{"compound": "CuIrPdZr", "space_group": "Pmmm", "method": "r2SCAN", "imaginary part of the interband dielectric function at 3 eV": 28, "imaginary part of the interband dielectric function at 5 eV": 9.3}